monoclinic PtSn2 (space group P2_1/c), (010)-oriented surface, 13.1 Å thick
functional: r²SCAN
surface energy: 0.85 J/m²

rhombohedral calcium titanium oxide (space group R-3), (10-11)-oriented surface, 8.7 Å thick
functional: DFT-LDA
remark: doubtful: it includes the strain energy of another functional's geometry
surface energy: 1.22 J/m²

PtPdSi4 (space group R-3m), (11-20) surface, 4.1 Å film
functional: GGA-PBEsol
surface energy: 1.18 J/m²

tetragonal Cr3Ru (space group P4/mmm), (110)-oriented surface, 6.0 Å thick
functional: GGA-PBEsol
remark: doubtful
surface energy: 3.24 J/m²

Li2AuSn2 (space group I41/amd), (001) surface, 14.7 Å film
functional: r2SCAN+SOC
remark: doubtful: it includes the strain energy of another functional's geometry
surface energy: 0.95 J/m²

tetragonal FePd2Au (space group P4/mmm), (110)-oriented surface, 7.8 Å thick
functional: GGA-PBEsol
surface energy: 1.77 J/m²

epsilon-dititanium nitride, (101)-oriented surface, 5.1 Å thick
functional: N12
remark: doubtful: it includes the strain energy of another functional's geometry
surface energy: 2.64 J/m²

trigonal Ba3Sr2In4 (space group P-3m1), (10-11)-oriented surface, 18.4 Å thick
functional: WC
remark: doubtful: it includes the strain energy of another functional's geometry
surface energy: 0.81 J/m²

monoclinic PdGeBi (space group C2/m), (100)-oriented surface, 4.4 Å thick
functional: MACE-MPA-0 (machine-learned potential)
surface energy: 0.36 J/m²

tetragonal Ga2SnBi2 (space group I4/mmm), (101)-oriented surface, 3.7 Å thick
functional: GGA-PBEsol
surface energy: 0.55 J/m²

monoclinic FeCo4Ni8 (space group C2/m), (001)-oriented surface, 10.1 Å thick
functional: EAM (force field)
surface energy: 2.29 J/m²

V4MoMn5 (space group P4/mmm), (101) surface, 11.2 Å film
functional: GGA-PBEsol
remark: doubtful: the cell isn't fully relaxed
surface energy: 3.68 J/m²

VSn2 (space group P6422), (0001) surface, 12.1 Å film
functional: DFT-LDA
remark: doubtful: it includes the strain energy of another functional's geometry
surface energy: 1.22 J/m²

orthorhombic CsHg2GaSe4 (space group I222), (001)-oriented surface, 13.7 Å thick
functional: r²SCAN
surface energy: 0.14 J/m²

tetragonal chromium dibromide (space group P4_2/mnm), (001)-oriented surface, 5.6 Å thick
functional: r2SCAN+rVV10
surface energy: 0.60 J/m²

V3Mo2Rh (space group P4/mmm), (101) surface, 11.5 Å film
functional: HISS
remark: doubtful: it includes the strain energy of another functional's geometry
surface energy: 3.10 J/m²

NiCu3 (space group P-6m2), (11-20) surface, 3.7 Å film
functional: DFT-LDA
remark: doubtful: it includes the strain energy of another functional's geometry
surface energy: 2.78 J/m²

trigonal Rb2LiCoCl6 (space group P-3m1), (11-20)-oriented surface, 13.7 Å thick
functional: GGA-PBEsol
surface energy: 0.19 J/m²

hexagonal ZrCuAl (space group P-62m), (10-10)-oriented surface, 5.7 Å thick
functional: HSE
remark: doubtful: it includes the strain energy of another functional's geometry
surface energy: 2.23 J/m²

tetragonal IrCo (space group I4_1/amd), (001)-oriented surface, 3.7 Å thick
functional: GGA-PBEsol
surface energy: 3.30 J/m²

rhombohedral ordered Mg0.2Cd0.6Zn0.2Te (space group R3m), (11-20)-oriented surface, 4.5 Å thick
functional: PET-OMat-S+D3(BJ) (machine-learned potential)
surface energy: 0.34 J/m²

trigonal RhPt2Ga2 (space group P-3m1), (11-20)-oriented surface, 8.2 Å thick
functional: HSE
remark: doubtful: it includes the strain energy of another functional's geometry
surface energy: 1.62 J/m²

Mg3La4Sc (space group P4/mmm), (110) surface, 11.0 Å film
functional: HSE
remark: doubtful: it includes the strain energy of another functional's geometry
surface energy: 0.85 J/m²

orthorhombic ordered Sn0.5Ge0.25Si0.25O2 (space group Imm2), (010)-oriented surface, 9.7 Å thick
functional: WC
remark: doubtful: it includes the strain energy of another functional's geometry
surface energy: 1.25 J/m²

tetragonal ZrAu2 (space group I4/mmm), (110)-oriented surface, 5.0 Å thick
functional: DFT-LDA
remark: doubtful: it includes the strain energy of another functional's geometry
surface energy: 1.67 J/m²

monoclinic Ba2RuO2Se2 (space group C2/m), (010)-oriented surface, 8.0 Å thick
functional: HSE12s
remark: doubtful: it includes the strain energy of another functional's geometry
surface energy: 0.66 J/m²

Ta5Mo (space group P-3m1), (10-10) surface, 15.9 Å film
functional: r2SCAN+SOC
remark: doubtful: it includes the strain energy of another functional's geometry
surface energy: 3.11 J/m²

rhombohedral ScRh4Ga3 (space group R-3m), (10-10)-oriented surface, 3.7 Å thick
functional: PET-OMat-S (machine-learned potential)
surface energy: 1.69 J/m²

hexagonal Pd6Ge2S (space group P-62m), (10-10)-oriented surface, 6.0 Å thick
functional: HSE
remark: doubtful: it includes the strain energy of another functional's geometry
surface energy: 1.38 J/m²

IrNiO4 (space group P2/c), (001) surface, 5.0 Å film
functional: PET-OMat-S (machine-learned potential)
surface energy: 1.09 J/m²

hexagonal HfAuAl (space group P-6m2), (11-20)-oriented surface, 6.6 Å thick
functional: r²SCAN
surface energy: 1.85 J/m²

rhombohedral Sr2CuO2Br (space group R-3m), (11-20)-oriented surface, 8.0 Å thick
functional: r²SCAN
surface energy: 0.69 J/m²